Simulation summary

Task: estimate the rev-vdW-DF2 result for the (100) surface of BaClBr [P4/nmm] (12.3 Å film).
Answer: E_vac − E_VBM 7.41 eV